| Crystal | System | Method | Remark | O K-edge absorption cross section at the 1st of 3 peaks [Mb] | Cross section at the 2nd of 3 maxima in the O K-edge NEXAFS [Mb] | O K-edge NEXAFS cross section at the 3rd of 3 maxima [Mb] |
|---|---|---|---|---|---|---|
| amorphous InGaZnO4 with a low mass density of 4.75 g cm⁻³ | O atom (neighbours Ga at 1.84 Å (which has 4 O), Zn at 1.94 Å (4 O), In at 2.12 Å (5 O)), defect-free, quenched sample 8, 1 eV broadening, energy scale calibrated to ZnO's measured peak | LAK with a full core hole on r2SCAN geometries | not checked against measurements; a learned potential made the glass | 0.80 | 0.86 | 0.38 |